Calculated properties

crystal; method; remark; 0 K thermochemical limit for the reaction [eV]
gas-phase ion-pair formation e⁻ + GeCl3(OPh) → GeCl2(OPh)⁺ + Cl⁻ + e⁻; PBE0-D3(BJ)//ωB97X-D3(BJ); not checked against measurements; 8.26
the gas-phase dissociative electron attachment e⁻ + PtCl4 → PtCl3 + Cl⁻; PBE0-D3(BJ)//ωB97X-D3(BJ); not checked against measurements; -1.57